TiVPd10 (C2/m) by BEEF-vdW => density of electronic states g(E) within roughly 0.4 eV on either side of the Fermi level 0.919 states/eV per atom, spin polarization ratio near the Fermi energy 22.62 %, maximum local spin moment 1.189 μ_B
platinum iridium nickel silicide PtIrNiSi₃ (Pm, monoclinic) by DFT-PBEsol => density of electronic states g(E) within roughly 0.4 eV on either side of the Fermi level 0.213 states/eV per atom
V3ReS6Se2 (Imm2), on the lattice of Ta3ReS6Se2 by rVV10 => density of electronic states g(E) within roughly 0.4 eV on either side of the Fermi level 0.312 states/eV per atom, spin polarization ratio near the Fermi energy -32.33 %, maximum local spin moment 0.883 μ_B
FeCoAl₂ intermetallic (I4/mmm, tetragonal) by HISS => density of electronic states g(E) within roughly 0.4 eV on either side of the Fermi level 0.255 states/eV per atom
Nb₁₀Cr intermetallic (C2/m, monoclinic) by DFT-r2SCAN => density of electronic states g(E) within roughly 0.4 eV on either side of the Fermi level 1.259 states/eV per atom
TaPd9Ga2 (I4/mmm), I4/mmm order with 56% unlike pairs by DFT-HSE06 => density of electronic states g(E) within roughly 0.4 eV on either side of the Fermi level 0.248 states/eV per atom
Si₉C₇ (P3m1, trigonal), at a pressure of 8 GPa by DFT-HSE06 => density of electronic states g(E) within roughly 0.4 eV on either side of the Fermi level 0.132 states/eV per atom
Nb₂Ni intermetallic (Cmmm, orthorhombic), Cmmm-ordered by DFT-HSE06 => density of electronic states g(E) within roughly 0.4 eV on either side of the Fermi level 0.804 states/eV per atom
Sc3P2Bi (P63/mmc), -4.5% uniaxial strain along [0001], other dimensions held by DFT-PBEsol (remark: doubtful: the average over energy may be far from the value at the Fermi level itself, and can even change the other way) => density of electronic states g(E) within roughly 0.4 eV on either side of the Fermi level 0.378 states/eV per atom
vanadium lead oxide VPbO₂ (R3̄m, rhombohedral), FM configuration by DFT-PBEsol => density of electronic states g(E) within roughly 0.4 eV on either side of the Fermi level 0.731 states/eV per atom, spin polarization ratio near the Fermi energy 90.08 %, maximum local spin moment 1.359 μ_B
NbZrCAs (P3̄m1, trigonal), under biaxial strain of +2.4% in the (101̄0) plane by DFT (LDA) => density of electronic states g(E) within roughly 0.4 eV on either side of the Fermi level 0.392 states/eV per atom
NbRu₅CoAl₅ intermetallic (I4̄m2, tetragonal), at a pressure of 3 GPa by DFT-PBEsol => density of electronic states g(E) within roughly 0.4 eV on either side of the Fermi level 0.580 states/eV per atom
Zr2VAl3 (R-3m), no spin by DFT-PBEsol => density of electronic states g(E) within roughly 0.4 eV on either side of the Fermi level 0.905 states/eV per atom, energy difference E − E_FM (reference initialized as FM) 0.00 meV per V atom
HfZn3AlGa2 (P1) by DFT-HSE06 => density of electronic states g(E) within roughly 0.4 eV on either side of the Fermi level 0.219 states/eV per atom
C14 Laves phase Re₂U, under uniaxial strain of +3% in the [0001] direction by DFT-PBEsol => density of electronic states g(E) within roughly 0.4 eV on either side of the Fermi level 1.739 states/eV per atom, σ_uniaxial (tensile > 0) 5.366 GPa
Ti₂V₂S₅Se₃ (Pm, monoclinic), keeping the V₂Sn₂S₅Se₃ lattice by r2SCAN+D3(BJ) => density of electronic states g(E) within roughly 0.4 eV on either side of the Fermi level 0.497 states/eV per atom, spin polarization ratio near the Fermi energy 70.07 %, maximum local spin moment 1.396 μ_B